Al4Si4C7 [R-3m], (0001) slab by DFT-r2SCAN -> ionization potential (IP) 3.5 eV
fergusonite YNbO4 [C2/c], (010) surface by DFT-r2SCAN -> ionization potential (IP) 7.8 eV
Cd2Al2Te5 [C2], (10-1) surface by r2SCAN+rVV10 -> ionization potential (IP) 5.6 eV
CuAl3P2Se2 [P-4m2], (001) surface by r2SCAN+rVV10 -> ionization potential (IP) 6.1 eV